1. LiGaI₃ (lithium gallium iodide) (C2/m, #12): r2SCAN+rVV10 heat of formation -0.88 eV/atom